vdW-DF2 predicts that Mn2SSe (P3m1) (remark: not the ground state) has a Fermi-surface average of v_F of 1.623 10⁵ m/s and a maximum site-projected spin moment of 4.635 μ_B.

PBEsol predicts that VSnO4 (Cmmm) has a lattice parameter a of 6.496 Å, a length of lattice vector b of 6.529 Å, a unit-cell edge length c of 3.096 Å, a density of 5.910 g/cm3, a nearest-neighbor distance averaged over all atoms of 1.941 Å and a minimum distance between any two atoms of 1.891 Å.

LDA predicts that MgO2Zn(11-20) (P3m1, #156) (4.9 Å film) (remark: doubtful: it includes the strain energy of another functional's geometry) has a surface energy γ of 1.5 J m-2.

GW (G₀W₀@PBEsol) predicts that Mg4SSe2Te (I-42m, #121) has a computed band gap of 3.7 eV.

PBE predicts that S substituting for N (next to 6 Zr) in N3NbZr2 (P-3m1, #164) (1 in 12) has a lattice parameter a of 3.252 Å, a unit-cell edge length c of 7.937 Å, an average distance from the dopant site to its 6 nearest neighbors of 2.499 Å and a ΔV_atom/V_atom of 4.004 %.

PBEsol gives vanadium substituting for W in a sheet of tungsten disulphide (under +0.5% of biaxial strain in its plane, 14.3% V) a WF of 5.7 eV.

rev-vdW-DF2 predicts that a two-dimensional (2D) nanosheet of HZO (C2/m, #12) (1 layer) (remark: doubtful) has a hole effective mass m_h* harmonically averaged over directions of 1.835 m_0.

MACE-MPA-0 (machine-learned potential) predicts that a neutral Li interstitial in α-SnO (P4/nmm) (under -0.75% of biaxial strain in the (001) plane, 32-atom cell, O-rich) (remark: doubtful: it includes the strain energy of another functional's geometry) has a defect formation energy of -0.1 eV.

LDA gives AlN3Sc2 (C2/m, #12) a volume per atom of 10 Å³/atom.

r²SCAN predicts that the neutral Ta vacancy in CN2Nb2Ta (P3m1, #156) (24-atom cell) has an average outward movement of the atoms coordinating the defect site of 0.114 Å and a largest host-atom relaxation distance of 0.135 Å.

r²SCAN predicts that AgBi2LiO6 (R3, #146) has a ΔE_f of -1.0 eV per atom.

MS2 gives zinc blende cadmium selenide a computed band gap of 0.9 eV. Experiment gives it a band gap of 1.7 eV (zincblende, 300 K).

HSE06 gives GeSiSn2 (R3m, #160) a computed band gap of 0.5 eV.

mBJ predicts that N substituting for O (site 2 of 2) in BST50 (I4mm, #107) (8.33% N) has a M_tot per cell of 1 μ_B and a maximum site-projected spin moment of 0.576 μ_B.

rev-vdW-DF2 gives a two-dimensional (2D) nanosheet of boron nitride (Fmm2, #42) (5 layers) an energy of cleavage of 0.3 J m-2.

PBEsol gives iron diantimonide(010) (Pnnm, #58) (9.6 Å film) (remark: doubtful) a WF of 4.7 eV.